Formula  Functional  Remark  Complex binding energy for neutral pair from neutral constituents (positive = bound) [eV]
Cl_Se + V_Se (same atomic plane) in a free-standing 2H-WSe2 ML  rev-vdW-DF2  not checked against measurements  0.51
substitutional Nb–S vacancy complex, with Nb at the Mo site, in freestanding monolayer 2H-MoS2  hybrid DFT (HSE06)  not checked against measurements  0.30
substitutional Co–S vacancy complex, with Co at the W site, in freestanding monolayer 2H-WS2  hybrid DFT (HSE06)  not checked against measurements  1.47